We ran r2SCAN+rVV10 on a Si atom (in Br3Si; bonded to 3 Br, and to O of the surface) of reacted SiBr4 (split into Br3Si (on O and Zr) and Br (on Zr)) on bare monoclinic ZrO2(-111) (coverage 0.75 per nm²) (remark: other products may be lower) and found that its Si-Br bond length (min) is 2.18 Å, its longest Si–Br bond length is 2.23 Å, its length of the Si-O bond to the substrate is 1.59 Å and its height relative to the topmost heavy atom of the surface before adsorption is 1.7 Å.